DFT results

We ran HSE06 hybrid DFT on a (010) slab of CoPTe (space group #14) (film thickness 11.5 Å) and found that its electron affinity is 4.6 eV.

We ran DFT (PBEsol) on the point defect Ga$_{Ni}$ (next to 6 Cu and 6 Ni) in Cu$_{3}$NiCo$_{2}$ (space group #156) (25% Ga doping) and found that its lattice constant a is 2.487 Å, its lattice constant c is 24.73 Å, its mean distance from the doped site to its 12 nearest neighbours is 2.557 Å and its change in volume per atom is 1.808 %.

We ran SG4 on the point defect Bi$_{Te}$ (4-fold site) in Sc$_{4}$GeTe$_{4}$ (space group #12) (1 of 24 replaced) (remark: doubtful: it includes the strain energy of another functional's geometry) and found that its substitution energy is 1.8 eV.

When a (11-20) slab of NiGeO$_{3}$ (space group #148) (film thickness 7.4 Å) is calculated with PBEsol+DMFT, the largest lasting moment of a d shell in the paramagnet is 1.918 μB and the largest instantaneous moment of a d shell is 1.945 μB.

When the point defect Mn$_{Pt}$ in A15 PtCr$_{3}$ (1 of 8 replaced) is calculated with vdW-DF2, the density of states within about 0.4 eV of the Fermi level is 1.367 states/eV per atom.

We ran r2SCAN+D3(BJ) on the point defect As$_{Se}$ (site 1 of 3) in W$_{3}$TaS$_{2}$Se$_{6}$ (space group #187) (1 of 18 replaced) and found that its density of states within about 0.4 eV of the Fermi level is 0.183 states/eV per atom.

When Cd2HgSeTe2 (space group Cmc21) is calculated with r2SCAN meta-GGA, the volume is 33 Å³/atom.

When the point defect Sb$_{Se}$ (next to 3 Hf) in ordered Hf$_{0.75}$Ti$_{0.25}$Se$_{1.5}$Te$_{0.5}$ (space group #10) (1 of 24 replaced) is calculated with rVV10, the substitution energy is 2.2 eV.